Computed values

At the rev-vdW-DF2 level, SiOC(CH3)(CHC(CH3)(O))(ads) on Rh(111) shows a net Bader charge on the adsorbate of 0.42 e, a work function change on adsorption (one adsorbate per 1.01 nm²) of -0.66 eV and a highest harmonic wavenumber of the adsorbate of 3056 cm-1.
According to LAK on r2SCAN geometries, an O atom (bonded to 3 In and 1 Zn; 2.44 Å from the defect) at interstitial H (charge +1; as a hydroxyl; nearest metals Zn at 2.2 Å, In at 2.5 Å, In at 2.6 Å, In at 2.7 Å and In at 2.9 Å) in amorphous oxide with a metal composition of In:Ga:Zn = 10:1:1 (remark: such values missed their lab check; a learned potential made the glass) has a quadrupole coupling C_Q of ¹⁷O of 2.80 MHz.
At the ωB97M-V//ωB97X-D3(BJ) level, gaseous TeCl(NH2) (name: amidochlorotellurium) (remark: not checked against measurements) shows a vertical ionization energy of 8.61 eV, an adiabatic ionization energy of 8.36 eV, a vertical electron affinity of 0.10 eV and an adiabatic electron affinity of 1.49 eV.
At the LDA level, polar orthorhombic (Pca21) HfO2 with La on 12.5% of the cation sites and compensating vacancies on 3.12% of the O sites ((001) film at 0% biaxial strain, one quasi-random Hf28La4O62 cell, single domain, axis 1 the long one and 3 along the polarization as counted from fluorite) (remark: not checked against measurements) shows a piezoelectric constant e33 of -0.68 C/m², a piezoelectric constant e31 of -0.39 C/m², a piezoelectric constant e32 of -1.33 C/m², a piezoelectric constant e15 of 0.17 C/m² and a piezoelectric constant e24 of 0.60 C/m².
According to r2SCAN+rVV10, the etch step F2(g) → F (on a further Si and a further Si) + F (on the site's neighbour Si), with the surface's Si-Si parted (the first reaction of F2 near the Si-Si back bond of (*Si)2(*SiF)SiF; biaxially strained by +2%) on F-terminated Si(100)-(2×1) (one F per dimer atom) (A_cell = 1.23 nm²) has a zero-point correction to the reaction energy (from the separated reactants to the product) of 0.04 eV.
According to HSE06, the complex formed by a Cl substitutional on O and a H interstitial in sapphire (aluminium oxide) (lowest-energy configuration for each charge state) (remark: not checked against measurements) has a transition level above valence band (+2/0) of 5.21 eV, a pressure coefficient of the transition level's height above the valence band (+2/0) of -1 meV/GPa and a pressure coefficient of the transition level's depth below the conduction band (+2/0) of 52 meV/GPa.
At the r2SCAN+rVV10 level, the etch step (*N)2(*NH)SiCl + HF(g) + HF(g) → (*N)2(*NH)SiF + HCl(g) + HF(g) (HF replacing Cl, with a second HF as the proton's relay) on β-Si3N4(0001) with Cl and NH coverages of 6.0 and 6.0 nm⁻² (A_cell = 1.50 nm²) (remark: charges from the smooth valence density) shows a Bader charge of the reacting Si atom at the transition state of 3.04 e and a Bader charge of the reacting Cl atom at the transition state of -0.68 e.
At the transition-state theory on r2SCAN+rVV10 level, the reaction O-H* + Zr(NMe2)4 → O-Zr(NMe2)3* + HNMe2 (Zr(NMe2)4 = tetrakis(dimethylamido)zirconium) at a full inhibitor layer of bis(dimethylamino)dimethylsilane (bound by SiMe2(NMe2)2 + H* → SiC4H12N* + C2H7N; 2.1 per nm²), less one molecule per cell, on amorphous SiO2 surface with an OH density of 4.1 nm⁻² (lateral cell area 1.45 nm², under 10 Pa of gas) (remark: not checked against measurements; an upper limit; one patch of a glass that a learned potential made; the reference layer relaxed to a lower form; the slab has a lower form; with estimated vibrations) shows a Arrhenius activation energy of desorption of the gaseous product (250 °C) of 0.60 eV, a log10 of the prefactor of desorption of the gaseous product in s⁻¹ (250 °C) of 17.4, a log10 of the rate constant of desorption of the gaseous product in s⁻¹ (250 °C) of 11.6 and a log10 of the reaction probability per collision (250 °C) of 0.0.
According to r²SCAN, crystalline InGaZnO4 (R3m) containing 7.7×10²⁰ cm⁻³ of substitutional Sn on 6.25% of the Zn positions (Ga and Zn ordered into separate layers, periodic impurities in the neutral charge state, lattice vectors from r2SCAN before doping, SOC off) (remark: not checked against measurements; its carriers just fill a band of the ordered array, and might be free in a random alloy) has a dopant scattering potential for electrons (rms matrix element times cell volume, between states 0.60 Å⁻¹ apart and 1.09 eV from the band edge) of 210 eV Å³.
At the LAK ΔSCF on r2SCAN geometries level, a Ga atom (with a share of the trapped electrons; neighbours O at 1.84, 1.96 and 2.08 Å; nearest metal Zn at 2.41 Å; 2.56 Å from the defect) at interstitial H (charge -1; as a hydroxyl; nearest metals Zn at 2.2 Å, Zn at 2.4 Å, Zn at 2.4 Å, Ga at 2.6 Å and In at 2.9 Å) in amorphous In-Ga-Zn oxide (In:Ga:Zn = 1:1:4) (remark: not checked against measurements; a learned potential made the glass; it may ionize in a larger cell; metals trap two of the electrons, and in HSE06 such forms are almost never as stable as charge +1; without the cell's charged background, about 0.2 eV higher per unit of positive charge) shows a core-level Ga 2p binding-energy shift (relative to its element's mean in the defect-free film) of -0.58 eV.
At the transition-state theory on optB88-vdW//r2SCAN+rVV10 level, the reaction [C6H6N]* + Ru(dmbd)(CO)3 → [C6H6N]Ru(dmbd)(CO)2* + CO (Ru(dmbd)(CO)3 = tricarbonyl(2,3-dimethylbutadiene)ruthenium) at a full inhibitor layer of aniline (bound by aniline → C6H6N* + ½ H2; 1.9 per nm²) on clean Ru(0001) surface (lateral cell area 1.57 nm², under 10 Pa of gas) (remark: not checked against measurements; from a constrained structure, not a true saddle; with estimated vibrations) shows a log10 of the rate constant of the reaction from the adsorbed state in s⁻¹ (250 °C) of 5.7.
At the r2SCAN-D4//ωB97X-D3(BJ) level, the gas-phase ion-pair formation e⁻ + SiH3(dmae) → SiH3⁻ + dmae⁺ (rearranged) + e⁻ (dmae: 2-dimethylaminoethoxo) (remark: not checked against measurements) shows a thermochemical threshold energy at 0 K of 8.14 eV.
According to CCSD(T)//PBE0-D3(BJ), the gas-phase reaction SbMe2I → SbMe2 + I has a bond dissociation enthalpy at 298 K of 229.8 kJ/mol.
At the r²SCAN level, polar orthorhombic (Pca21) HfO2 with Sr on 3.12% of the cation sites and compensating vacancies on 1.56% of the O sites ((111) film at -3% biaxial strain, one quasi-random Hf31SrO63 cell, single domain, axis 1 the long one and 3 along the polarization as counted from fluorite) (remark: not checked against measurements) shows a piezoelectric constant e33 of -1.96 C/m², a piezoelectric constant e31 of -1.29 C/m², a piezoelectric constant e32 of -1.84 C/m², a piezoelectric constant e15 of -0.16 C/m² and a piezoelectric constant e24 of 0.66 C/m².
At the rev-vdW-DF2 level, the reaction Al(N(CH3)2)2(dmap)* → Al(N(CH3)2)2* + dmap* on Al/Ni-terminated NiAl(110) (dmap: 1-dimethylamino-2-propoxide) shows a Al-O distance in the transition state (breaking bond) of 3.08 Å, a magnitude of the transition state's imaginary frequency (rigid slab) of 125 cm-1, a net Bader charge on the adsorbate in the transition state of -0.53 e and a zero-point correction to the forward barrier of -0.02 eV.
According to r2SCAN+rVV10, antipolar orthorhombic Pbca ZrO2 with cation fractions of 6.25% gadolinium and 6.25% tantalum (0 GPa, Zr28Gd2Ta2O64 quasirandom supercell, single configuration) (remark: not checked against measurements) has a shortest edge of the pseudocubic cell of 5.047 Å, a middle edge of the pseudocubic cell of 5.096 Å and a longest edge of the pseudocubic cell of 5.266 Å.
According to DD-r2SCAN, the complex formed by a Li substitutional on Zn and a missing In atom in indium gallium zinc oxide (P2/m) (cation-ordered structure, In site coordinated by 6 O, average distance 2.19 Å, total magnetic moment 1 μB for q = -1 and 2 μB for q = -2, metastable configuration for q = -1) (remark: may be a broken-symmetry spin state; one charge is never the lowest (negative U); such values missed their lab check) has an emission width at 0 K (electron capture at charge -1) of 0.54 eV.
According to RPBE//rev-vdW-DF2, the dissociation of SiClOC(CH3)(CHC(CH3)(O))* into acac* and SiCl* on Ru/Si-terminated RuSi(110) (CsCl structure) (acac: acetylacetonate) (remark: no saddle was found on the path) has an energy of the proposed path's top above the adsorbed reactant of 0.71 eV.
At the B2GP-PLYP-D3(BJ)//ωB97X-D3(BJ) level, the gas-phase electron-impact dissociative ionization SFBr + e⁻ → F⁺ + SBr + 2e⁻ (remark: not checked against measurements) shows a thermochemical threshold energy at 0 K of 20.70 eV.
According to LC-ωPBE-D3(BJ)/SMD//B3LYP-D4, the reaction in which HF2⁻, accompanied by NH4⁺, splits the Si–N bond of the silicon nitride model fragment Si(NH2)3-N(SiH3)2 in an aqueous medium (3 more waters included explicitly, 1 mol dm⁻³ etchant with its components already associated, proceeds associatively) (remark: this method missed its lab check) has a Gibbs energy of the third intermediate relative to the separated reactants (adduct, 25 °C) of -52.4 kJ/mol, a Gibbs energy of the fourth transition state relative to the separated reactants (Si-N breaks and H transfer, 25 °C) of 36.9 kJ/mol and a Gibbs energy of the product complex relative to the separated reactants (25 °C) of -69.1 kJ/mol.
According to HSE06 (relaxed in HSE06), interstitial H in amorphous Ga-Zn oxide (Ga:Zn = 2:1) (168-atom sample no. 2, Fermi level at the conduction band minimum, against ½H2) (remark: a learned potential made the glass; the activation energy is too high, to judge by measurements) has a lowest formation energy plus long-range migration barrier (charge +1) of 0.69 eV.
According to one-shot HSE06 on r2SCAN+rVV10 orbitals and geometries, an isolated slab with 5 metal-atom layers built from bulk ferroelectric Pca21 Hf0.5Zr0.5O2 in the (111) orientation (polarized along c, alternating planes of hafnium and zirconium, 2 oxygen per 45 Å² of each face exchanged for 2 fluorine apiece) (remark: not checked against measurements) has an energy of the crystal that it was cut from relative to the bulk monoclinic (P21/c) phase of 66.1 meV per cation and a change in ionisation energy from the bare film (from the bulk band edge, mean of both faces) of 0.85 eV.
According to LDA, wurtzite Al0.75Sc0.25N with B on 8.33% of the cation sites ((0001) film at -1% biaxial strain, one quasi-random Al32Sc12B4N48 cell, single domain) (remark: not checked against measurements) has an elastic constant C11 of 305 GPa, an elastic constant C12 of 150 GPa, an elastic constant C13 of 128 GPa, an elastic constant C33 of 250 GPa and an elastic constant C44 of 91 GPa.
At the DD-RSH-CAM level, a Rh substitutional on Ti in tetragonal barium titanium oxide (remark: the perfect host is probably unstable at 0 K; less sure for a partly filled d or f shell) shows a transition level above valence band (-1/-2) of 2.95 eV, a transition level below conduction band (-1/-2) of 1.40 eV, a transition level above valence band (-2/-3) of 3.58 eV and a transition level below conduction band (-2/-3) of 0.78 eV.